Calculated properties

| Crystal | Case | Method | Remark | Energy of the transition state less that on the clean surface, both relative to the gas [eV] |
|---|---|---|---|---|
| reaction Ru(cod)(CO)3* + O* → Ru(cyclo[CCH2CH2CHCHCH2CH2CH])(CO)3* + OH* on Ru(0001) precovered with 7.5 O per nm² | 1.59 nm² cell, cod: 1,5-cyclooctadiene | optB88-vdW//rev-vdW-DF2 | the same calculation in rev-vdW-DF2 missed its lab check on clean surfaces' barriers; the clean surface's cell may differ in width; the clean surface's value is doubtful | 1.64 |
| reaction MoCp2Cl2* → Mo(cyclo[CCHCHCHCH])CpCl2* + H* on Mo(110) precovered with 3.4 C2H5 per nm² | lateral cell area: 1.75 nm² | RPBE//rev-vdW-DF2 | further bonds break past the saddle | 0.93 |